DFT results

Task: estimate the r²SCAN result for CsBeMnS3 (Cmcm, No. 63).
Answer: nearest neighbours (Be–S) 2.12 Å, nearest neighbours (Mn–S) 2.40 Å and nearest neighbours (Cs–S) 3.39 Å